Calculated properties

orthorhombic Ag3PTe4 (space group Pmn21, orthorhombic), (1 0 0) face, 8.7 Å film by HSE06 → electron affinity 3.2 eV
rhombohedral LaYSbBi (space group R3m, rhombohedral) by PBEsol → bulk modulus 59 GPa
KC (space group I41/acd), P substituting for C, 1 in 16 by HSE06 → substitution energy 0.6 eV
tetragonal NiCu5In2 (space group P4/mmm, tetragonal), neutral oxygen interstitial defect, 32-atom cell by r²SCAN → density of states within about 0.4 eV of the Fermi level 0.354 states/eV per atom
cubic VMnRuCo (space group F-43m, cubic), (1 1 0) face, 4.1 Å film by r²SCAN (remark: doubtful) → work function 4.4 eV
W2S3Te (space group C2/m) by rVV10 → volume 21 Å³ per atom
CuC4N2H4Cl2, neutral Cl vacancy in a sheet, 26-atom cell by HSE12 (remark: doubtful) → electron affinity 3.1 eV
cubic ordered Ba0.5Sr0.5Cd2 (space group F-43m, cubic) by r²SCAN+rVV10 → theoretical band gap 0.0 eV
ScAl2B3N6 (space group Cm) by HSE06 → theoretical widest gap near the Fermi level 4.330 eV, theoretical gap between filled and empty levels 4.330 eV
SrAg6Zn6 (space group C2/m), Au substituting for Zn (site 1 of 2), 1 in 12 by HSE06 → substitution energy -0.5 eV
rhombohedral Sc5Hf3N8 (space group R-3m, rhombohedral), boron substitutional on nitrogen (next to 3 Hf and 3 Sc), 1 in 16 by TM (remark: doubtful: it includes the strain energy of another functional's geometry) → substitution energy 3.5 eV
monoclinic Ca3N2 (space group C2/m, monoclinic), silicon substitutional on nitrogen (site 2 of 3), 1 in 12 by HSE06 → lattice constant a 14.55 Å, lattice constant b 3.965 Å, lattice constant c 10.07 Å, mean distance from the doped site to its 7 nearest neighbours 2.951 Å, change in volume per atom 10.99 %